Simulation summary

Within PBEsol on HSE06 geometries, the Nb-Zr pair (Nb(Hf)–Zr(Hf)) in monoclinic hafnia in P2_1/c (charge -1, spin 1, about C1 symmetry, nucleus: O with 3 Hf at 2.12 to 2.23 Å and 1 Nb at 2.22 Å, 2.22 Å from the atom with the most spin) is found to have a ¹⁷O Fermi contact term of 0.87 MHz, an anisotropic part b of the ¹⁷O hyperfine interaction (A∥ = a_iso + 2b) of -2.32 MHz, a ¹⁷O C_Q of -1.10 MHz and a spin density integrated over the atom's Voronoi cell of 0.062 electrons.
Within HSE06 on r²SCAN geometries, a Zn atom (bonded to 4 O; to 5 O without the defect; 3.89 Å from the defect) at an O vacancy (charge +2; the missing O was bonded to 1 Ga and 3 Zn; nearest metals Ga at 2.1 Å, Zn at 2.3 Å, Zn at 2.4 Å, Zn at 2.5 Å and Zn at 3.2 Å) in amorphous Ga-Zn-O with Ga:Zn = 1:2 (remark: such values missed their lab check; a learned potential made the glass) is found to have a nuclear quadrupole coupling constant C_Q of ⁶⁷Zn of -21.9 MHz.